Calculated properties

* hexagonal La<sub>2</sub>AuZnSi<sub>2</sub> (P-6m2, #187), neutral silicon vacancy (next to 3 Zn), supercell size: 24 atoms: PBEsol density of states within about 0.4 eV of the Fermi level 0.768 states/eV per atom